First-principles data

Compound	Symmetry	System	Method	Remark	Result
Au2Cd	Immm, no. 71	-	PET-OMAD-S (machine-learned potential)	without LO-TO splitting	highest optical phonon frequency at Γ 132 cm⁻¹
V4MgC2Sb	P-6m2, no. 187	-	SevenNet-0 (machine-learned potential)	-	frequency of the lowest Γ-point optical mode (negative values denote imaginary frequencies) 54.73 cm⁻¹
BaHfSb2	R-3m	on the lattice of BaHfAs2	HSE06 hybrid DFT	-	density of states within about 0.2 eV of the Fermi energy 0.165 states/eV per atom; average vF 7.990 10⁵ m/s
Zr3Mo	Imma, no. 74	-	r2SCAN meta-GGA	doubtful: the average over energy may be far from the value at the Fermi level itself, and can even change the other way	density of states within about 0.4 eV of the Fermi energy 1.151 states/eV per atom